DFT results

According to PET-MAD-S 1.6 (machine-learned potential), a two-dimensional crystal of BiSbTa2Se8 has a mixing energy relative to isostructural SbTaSe4 and BiTaSe4 sheets of 0.505 meV atom⁻¹.